{"formula": "FePdSn2Pb2", "sg": "C2", "xc": "SevenNet-0 (machine-learned potential)", "energy of formation [eV/atom]": -0.04}
{"formula": "Ru2Cl3Br3", "sg": "Amm2", "xc": "DFT-LDA", "remark": "doubtful: it includes the strain energy of another functional's geometry", "energy of formation [eV/atom]": -0.66}
{"formula": "TeSe11", "sg": "C2", "xc": "r2SCAN+D3(BJ)", "energy of formation [eV/atom]": 0.00}
{"formula": "ZrPtSi2", "sg": "Pmn21", "xc": "rev-vdW-DF2", "remark": "doubtful: it includes the strain energy of another functional's geometry", "energy of formation [eV/atom]": -0.66}
{"formula": "CuPt-ordered InGaSb2", "xc": "WC", "remark": "doubtful: it includes the strain energy of another functional's geometry", "energy of formation [eV/atom]": -0.07}
{"formula": "TaMoS2Se2", "sg": "Pm", "case": "ultrathin sheet, number of layers: 1", "xc": "rev-vdW-DF2", "remark": "doubtful: it includes the strain energy of another functional's geometry", "energy of formation [eV/atom]": -0.83}
{"formula": "ZrNb3C2N2", "sg": "P3m1", "xc": "DFT (PBEsol)", "energy of formation [eV/atom]": -1.07}
{"formula": "KNi2In9", "sg": "P6/mmm", "xc": "DFT (PBE)", "energy of formation [eV/atom]": -0.13}
{"formula": "Na6SbBi", "sg": "P-6m2", "xc": "DFT-LDA", "remark": "doubtful: it includes the strain energy of another functional's geometry", "energy of formation [eV/atom]": -0.43}
{"formula": "Cs2CoNiCl6", "sg": "P-3m1", "xc": "optB88-vdW", "remark": "doubtful: it includes the strain energy of another functional's geometry", "energy of formation [eV/atom]": -1.45}
{"formula": "InGa3Al4N8", "sg": "P1", "xc": "SevenNet-l3i5+D3(BJ) (machine-learned potential)", "energy of formation [eV/atom]": -0.97}
{"formula": "Ga2TeSe", "sg": "P3m1", "xc": "PBE+D3(BJ)", "energy of formation [eV/atom]": -0.41}